Crystal & Symmetry & Theory & Remark & Formation energy from the elements [eV/atom] \\
\hline
SrSnHf2O6 (strontium tin hafnium oxide) & R3 & HSE06 & - & -3.04 \\
Hg4SSe2Te & P4mm & r2SCAN & - & -0.11 \\
RhCo3Al4 intermetallic & P4/mmm & rSCAN & doubtful: it includes the strain energy of another functional's geometry & -0.70 \\
Nb2TiMoSe8 (niobium titanium molybdenum selenide) & Pmm2 & SCAN & doubtful: it includes the strain energy of another functional's geometry & -0.86 \\
CsMg2Hg2As3 (cesium magnesium mercury arsenide) & Pmmm & revTPSS & doubtful: it includes the strain energy of another functional's geometry & -0.39 \\
Cd2ZnS2Se & I4mm & vdW-DF3-opt2 & doubtful: it includes the strain energy of another functional's geometry & -0.52 \\
PtNi2CuTi4 & P4mm & HSE06 & - & -0.36 \\
Ti4CoNi3 intermetallic & Cm & r2SCAN & - & -0.37 \\
Cd2LaRh & Cmcm & optB86b-vdW & doubtful: it includes the strain energy of another functional's geometry & -0.51 \\
Mo3NbC2N2 & R-3m & optPBE-vdW & - & -0.25 \\
NpGa6 intermetallic & P4/mmm & PET-OMat-S (machine-learned potential) & - & 0.59 \\
Tl3ZnAsSe4 & P1 & LDA & doubtful: it includes the strain energy of another functional's geometry & -0.15 \\
Au3Ag6Sn2Bi intermetallic & P3m1 & PBEsol & - & 0.01 \\
CaCu3O4 (calcium copper oxide) & Pm-3n & PBEsol & - & -1.30 \\
Co6Cu2FeNi intermetallic & Amm2 & r2SCAN & - & 0.04 \\
HfTaCSi & R3m & PBEsol & - & -0.61 \\
Pd3InSn2 intermetallic & P63/mmc & PET-OMAD-S (machine-learned potential) & - & -0.47 \\
Hf3Zr2NbN6 & P3m1 & LDA & doubtful: it includes the strain energy of another functional's geometry & -2.02 \\
LaNi2N4 & I41/a & PBEsol & - & 0.22 \\
pyrochlore bismuth stannate & - & r2SCAN & - & -1.65 \\
Mn3Si2Te6 & P-31c & PBEsol & not the ground state & 0.00 \\
FeCo5Pd intermetallic & R3m & r2SCAN & doubtful: it includes the strain energy of another functional's geometry & 0.06 \\
Ga3Ag3Y3SrBa2 & Imm2 & r2SCAN & - & -0.28 \\
ScNb4Fe5 intermetallic & P4/mmm & MS-B86bl & - & -0.11 \\